First-principles data

formula; space group; case; method; remark; site spin magnetisation (Voronoi-cell integration) [electrons]
diamond cubic silicon; Fd-3m; point defect Ru_i, charge -1, spin 1/2, about D2d symmetry, nucleus: Si with 4 Si at 2.35 to 2.38 Å and 1 Ru at 2.68 Å, 2.68 Å from the atom with the most spin, mean of 2 alike; DD-PBE0 on HSE06 geometries; -; -0.001
4H-SiC; P63mc; P on Si's site next to interstitial O, 4H polytype, charge 0, spin 1/2, on the hexagonal site of Si, about Cs symmetry, nucleus: C with 4 Si at 1.88 to 1.90 Å, 3.52 Å from the atom with the most spin, mean of 2 alike; r2SCAN on HSE06 geometries; this charge is never the stable one; 0.005
m-hafnium oxide; -; nearest-neighbor F_i–H_i pair, charge -1, spin 1/2, about C1 symmetry, nucleus: Hf with 7 O at 2.05 to 2.22 Å, 3.39 Å from the atom with the most spin; PBEsol on HSE06 geometries; this charge is never the stable one; 0.037